[DFT-PBEsol] Al2 B1 Fe6 in P-62m, no. 189: cell volume per atom = 11 Å³ per atom
[SCAN+rVV10] Cd2 Mg1 S1 Te3 Zn1 in Cm, no. 8: cell volume per atom = 30 Å³ per atom
[DFT-HSE06] Ag1 Au2 Se4 V1 in P-42m, no. 111: cell volume per atom = 29 Å³ per atom
[DFT-PBEsol] RuCo5Ni in R3m: cell volume per atom = 11 Å³ per atom
[SevenNet-l3i5 (machine-learned potential)] YRu4P12 in Im-3: cell volume per atom = 16 Å³ per atom
[PET-MAD-S 1.6+D3(BJ) (machine-learned potential)] Hf3 S2 Se6 Zr1 in Pm, no. 6: cell volume per atom = 25 Å³ per atom
[PET-OMat-S (machine-learned potential)] In4AlN3P2 in R3m: cell volume per atom = 19 Å³ per atom
[DFT-PBEsol] Ag3 Cu1 Pt8 in P-4m2, no. 115: cell volume per atom = 16 Å³ per atom
[PET-MAD-S 1.6 (machine-learned potential)] Ca1 Cu1 Ru1 Si2 in I-4m2, no. 119: cell volume per atom = 16 Å³ per atom
[rVV10] NbPo2H in R3m: cell volume per atom = 23 Å³ per atom
[DFT (LDA)] Ag1 Bi1 In1 in Immm, no. 71: cell volume per atom = 24 Å³ per atom
[OFR2] Hf2TiPt2NiAl3 in Amm2: cell volume per atom = 16 Å³ per atom
[r2SCAN+SOC] Hf1 N1 Ti2 in Cmmm, no. 65: cell volume per atom = 15 Å³ per atom
[DFT-r2SCAN] Au1 Ba4 Rh1 in P4/mmm, no. 123: cell volume per atom = 39 Å³ per atom
[rev-vdW-DF2] Se5 V2 in Pmmn, no. 59: cell volume per atom = 29 Å³ per atom
[DFT-PBEsol] Ag2 Ba3 Mg1 in P4/mmm, no. 123: cell volume per atom = 34 Å³ per atom